Computed values

According to HSE06, substitutional Cr on the Hf site (Cr_Hf) in monoclinic hafnium oxide (#14) (charge +2, spin 1, about C1 symmetry, nucleus: O with 1 Cr at 1.76 Å and 2 Hf at 2.16 to 2.19 Å, 1.76 Å from the atom with the most spin) (remark: a lower, rearranged state exists) has an isotropic hyperfine interaction with the oxygen-17 nucleus of 1.23 MHz, an anisotropic ¹⁷O hyperfine coupling constant b (A∥ = a + 2b) of -6.55 MHz, an oxygen-17 quadrupole coupling constant (QCC) of -3.46 MHz, an asymmetry parameter of the electric-field-gradient (EFG) tensor of 0.64, a N↑ − N↓ in the atom's Voronoi cell of 0.021 electrons and a net p-electron spin within the atom's projector augmented-wave sphere of 0.009 electrons.

According to PBE0-D3(BJ)//ωB97X-D3(BJ), the gas-phase dissociative electron attachment e⁻ + SnMe → Sn⁻ + CH3 (remark: not checked against measurements) has a thermodynamic energy threshold E_thr at 0 K of 0.98 eV.

According to HSE06-D3(BJ) on r2SCAN+rVV10 geometries, one Ne atom on free-standing pristine monolayer 1H-MoSe2 (remark: r2SCAN+rVV10 missed its lab check on the few such cases measured) has an E_ads (physisorption, negative = bound) of -0.043 eV and an E(in-pore minimum) − E(sheet) − E(free gas) of 7.10 eV.

According to transition-state theory on rev-vdW-DF2//r2SCAN+rVV10, the reaction [CHO2]* + HfCl4 → Cl* + [CHO2]HfCl3* at a full inhibitor layer of HCOOH (bound by HCOOH → CHO2* + ½ H2; 7.6 per nm²) on pristine Ru(0001) (1.57 nm² supercell, gas pressure 10 Pa) (remark: not checked against measurements; from a constrained structure, not a true saddle; the product can fall back, so it assumes a further step that takes 1 s; the top may be a constrained point on the way into the layer; with estimated vibrations) has a log10 of the net rate per site in s⁻¹ at 150 °C, ignoring competing reactions of -2.5, a log10 of the net rate per site in s⁻¹ at 250 °C, ignoring competing reactions of -4.6 and a log10 of the net rate per site in s⁻¹ at 350 °C, ignoring competing reactions of -5.9.

According to transition-state theory on rev-vdW-DF2//r2SCAN+rVV10, tetrakis(dimethylamido)hafnium adsorbed on a full inhibitor layer of acetic acid (bound by AcOH + OH* → C2H3O2* + H2O; 3.8 per nm²) on Ru(0001) surface covered by disordered RuO2 with 3.8 OH/nm² (Ru native-oxide model) (1.57 nm² supercell) (remark: not checked against measurements; its electronic state is in doubt; one patch of a glass that a learned potential made; with estimated vibrations) has a log10(k_des/s⁻¹) for molecular desorption at 150 °C of 11.6.

According to HSE06 on r2SCAN geometries, an O atom (bonded to 3 Ga; 3.92 Å from the defect) at interstitial H (charge -1; as a hydroxyl; nearest metals Ga at 2.6 Å, Zn at 2.7 Å, Ga at 3.1 Å, Ga at 3.2 Å and Ga at 3.3 Å) in amorphous Ga-Zn oxide (Ga:Zn = 5:1) (remark: such values missed their lab check; a learned potential made the glass; metals trap two of the electrons, and in HSE06 such forms are almost never as stable as charge +1; includes a lasting rearrangement of the glass) has a ¹⁷O C_Q of 3.93 MHz.

At the r2SCAN-D4/SMD//B3LYP-D4 level, the aqueous Si(NH2)3-CH2SiH3 + HF2⁻ reaction (Si–C cleavage, SiCN cluster model) (3 additional explicit H₂O, etchant at 1 mol L⁻¹, associative reaction path) (remark: this method missed its lab check; probably overstates the barrier, as another protonated group would leave first) shows a free energy of activation ΔG_act (25 °C, max. rise from reactants or any prior minimum, even off-path) of 116.4 kJ/mol and a log10(k_Eyring/s⁻¹) per bond at 25 °C with 1 mol/L etchant of -7.6.

At the PBEsol on HSE06 geometries level, a pair made of a N vacancy defect and substitutional P on the Si site (Vac_N–P_Si) in beta-silicon nitride (charge +1, spin 1/2, on the N site with 3 Si at a mean 1.74 Å, about C1 symmetry, nucleus: P with 3 N at 1.68 Å, part of the defect and with the most spin) (remark: this charge is never the stable one; the isotropic part lacks core polarization; in a test radical the isotropic part was over 25% off the all-electron value) shows an A_iso(³¹P) of 1516 MHz and an anisotropic part of the ³¹P hyperfine tensor, (A∥ − a_iso)/2 of 96.3 MHz.

At the r2SCAN level, polar orthorhombic (Pca21) Hf0.5Zr0.5O2 with Gd on 6.25% of the cation sites, Ce on 3.12% of the cation sites and compensating vacancies on 1.56% of the O sites (stress-free, one quasi-random Zr15Hf14Gd2CeO63 cell, uniform polarization reversal through the tetragonal structure) (remark: not checked against measurements) shows a switching barrier E_b of 46.9 meV per formula unit, an end-point energy difference of the switching path (final minus initial) at fixed dopant arrangement of 28.8 meV per formula unit and a spontaneous polarization P_s (half the switched charge along c) of 44.6 μC cm⁻².

According to LAK on r2SCAN geometries, an O atom (bonded to 4 Zn at 1.97 to 2.07 Å) in amorphous In-Ga-Zn oxide (In:Ga:Zn = 1:1:4) (defect-free, quenched sample 3) (remark: such values missed their lab check; a learned potential made the glass; the sign means little, as η is near 1) has a ¹⁷O C_Q of -3.14 MHz.

At the HSE06 on r2SCAN geometries level, an In atom (bonded to 4 O and 1 H; to 5 O without the defect; 1.82 Å from the defect) at an O vacancy holding one H (charge +1; as H on metal; the missing O was bonded to 3 In and 1 Zn; nearest metals Zn at 1.9 Å, In at 2.2 Å, In at 2.3 Å, In at 2.7 Å and Zn at 3.6 Å) in a-InGaZnO (In:Ga:Zn = 1:1:2) (remark: such values missed their lab check, which had only other elements; a learned potential made the glass; includes a lasting rearrangement of the glass) shows a C_Q (e²qQ/h) of ¹¹⁵In of 312 MHz.

At the RPBE//r2SCAN+rVV10 level, the reaction HfCl4 → HfCl3* + Cl* on bare Cu(100) (1.01 nm² cell) (remark: not checked against measurements) shows a reaction energy with the products still adsorbed, referenced to the separated reactants of 0.51 eV.